First-principles data

Within PBEsol ΔSCF on HSE06 geometries, the mean line of the regular In atoms inside the amorphous InGaZnO4 in a stack of a-SiO2/a-InGaZnO4 stack (remark: one small model of the interface) is found to have an In 3d XPS chemical shift relative to the free InCl3 molecule (solid referred to the valence band edge of amorphous InGaZnO4, molecule to the vacuum level) of -10.17 eV.